Calculated properties

At the LDA level, WNiSi in Amm2 shows a density of states within about 0.4 eV of the Fermi level of 0.592 states/eV per atom.
According to r2SCAN+rVV10, CoNiSi4 in No. 123 has a density of states within about 0.4 eV of the Fermi level of 0.180 states/eV per atom.
At the MACE-MPA-0 (machine-learned potential) level, CeAgCuGe2 in I-4m2 shows a volume of 19 Å³/atom.
According to PBE, the neutral O self-interstitial (O_i) in CsYO2 in No. 194 (32 atoms per supercell, pure elements as reference) (remark: doubtful: it includes the strain energy of another functional's geometry) has a formation energy of 1.1 eV.
According to PBE+D3, a Te-on-I substitution (TeI) in gold(I) iodide in No. 138 (25% Te doping, +3% biaxial strain in the (001) plane) (remark: doubtful: the moment doesn't fit the electron count, so bands are partly filled on this k-mesh) has a net spin moment of the cell of 0.667 μB and a largest spin moment on one atom of 0.240 μB.
At the PBEsol level, neutral vanadium on the Mg site (site 1 of 2) in Mg2GaVP4 in No. 82 (supercell of 32 atoms) shows a net spin moment of the cell of 2.926 μB and a largest spin moment on one atom of 1.382 μB.
According to PBEsol, the (100) surface of BaSeS3 in P21/m (5.4 Å film) has an ionization potential of 5.1 eV.
At the PBE+D3(BJ) level, CdPO3 in No. 146 shows a volume of 17 Å³/atom.
At the PBE level, an ultrathin sheet of In4TeS3 (remark: doubtful) shows an ionization potential of 5.6 eV.
According to SCAN, SiC in Iba2 (remark: doubtful: it includes the strain energy of another functional's geometry) has an energy of mixing from Si and C in the Ia-3 structure of -34.96 meV/atom.
At the PBEsol level, a neutral vacancy on the Nb sublattice (v_Nb) (3-fold site) in Ta3Nb2VN6 in No. 143 (supercell of 36 atoms) shows a density of states within about 0.4 eV of the Fermi level of 0.251 states/eV per atom.
At the SevenNet-l3i5 (machine-learned potential) level, SnSi2Ge3 in Imm2 shows a formation energy of 0.0 eV/atom.